Computed values

Formula	Symmetry	Case	Theory	Remark	Result
Co at the coincidence interface of Cu(111) with Al-terminated wurtzite AlN(0001)	-	most stable site, one solute atom per 0.72 nm², matched at 13:9 surface cells, rotated by 13.9°, AlN strained by -2.2% and -2.2%	DFT-r2SCAN	an idealized interface, with no sites tried inside the AlN	d_min(Co-Cu) at the Co solute 2.49 angstrom; d_min(Co-Al) at the Co solute 2.67 angstrom; d_min(Co-N) at the Co solute 2.83 angstrom; Hirshfeld spin moment of the Co solute 1.79 μB; Voronoi volume of the Co solute 12.8 Å3
hydroxylated α-Al2O3(0001) slab carrying 15.3 bridging OH groups per square nanometer of surface	-	intact adsorbed SiMe3(NEt2), adsorbed at a surface density of 0.73 × 10¹⁴ per cm²	r2SCAN on r2SCAN+rVV10 geometries	-	change in the vacuum energy level from the adsorbate-free to the adsorbate-covered surface -0.04 eV
clean (111) surface of copper	-	Cl atom (in Cl4Ta; bonded to Ta) of the adsorbed product of the step TaCl5 → TaCl4* + Cl*, adsorbed at a surface density of 1.14 × 10¹⁴ per cm²	r2SCAN ΔSCF on r2SCAN+rVV10 geometries	not checked against measurements; the product may have lower forms	ΔE_B(Cl 2p3/2) + Φ(adsorbate-free surface), relative to the average over 5 Cl bonded to Ta in gaseous TaCl5 -2.45 eV; initial-state part of the Cl 2p3/2 shift (relative to Cl bonded to Ta in gaseous TaCl5, a mean over 5 such atoms, after adding the adsorbate-free surface's work function) -0.31 eV; final-state (screening) part of the Cl 2p3/2 shift (relative to Cl bonded to Ta in gaseous TaCl5, a mean over 5 such atoms, after adding the adsorbate-free surface's work function) -2.14 eV
gas-phase oxidative addition CuCp + H2O → CuHCp(OH)	-	-	ωB97X-D3(BJ)	-	oxygen–hydrogen distance across the broken bond in the product 2.39 angstrom; O–H Mayer bond order in the product (broken bond) 0.04; product Cu-O bond length (bond formed by the reaction) 1.79 angstrom; MBO(Cu–O) for the new bond in the product 1.02; product Cu-H bond length (bond formed by the reaction) 1.44 angstrom; MBO(Cu–H) for the new bond in the product 0.79
amorphous In-Zn oxide (In:Zn = 5:1)	-	O atom (bonded to 3 In at 2.12 to 2.27 Å), defect-free, quenched sample 4	r2SCAN with semicore states	such values missed their lab check; a learned potential made the glass	C_Q(¹⁷O) 4.73 MHz
Si-terminated HfSi(210) slab with SiFCH3 adsorbed (bulk axes b < c < a)	-	-	rev-vdW-DF2	-	q_Bader(ads) -0.44 e; ΔWF on adsorption, 1.07 nm² per adsorbate -0.23 eV; highest harmonic wavenumber of the adsorbate 3033 cm-1
monoclinic hafnium(IV) oxide	P21/c, No. 14	complex of carbon on the oxygen site and yttrium on the hafnium site, charge 0, spin 1/2, on the O site with 3 Hf at a mean 2.08 Å, about C1 symmetry, nucleus: Hf with 7 O at 2.04 to 2.24 Å, 3.15 Å from the atom with the most spin	DFT-HSE06	the isotropic part lacks core polarization	A_iso(¹⁷⁷Hf) 23.8 MHz; ¹⁷⁷Hf anisotropic hyperfine parameter b (A∥ = a + 2b) 1.65 MHz
alpha-germanium	-	substitutional chromium dopant, at the measured lattice, charge -1, spin 3/2, about C3v symmetry, nucleus: Ge with 3 Ge at 2.43 Å and 1 Cr at 2.45 Å, 2.45 Å from the atom with the most spin	DD-PBE0 on HSE06 geometries	may be spin-contaminated; sensitive to the k-mesh	Voronoi spin population of the atom -0.011 electrons